DFT results

crystal; system; functional; angle between two Si–I bonds [°]
gaseous SiHBrI2⁻; doublet, anion of: bromodiiodosilane; ωB97X-D3(BJ); 150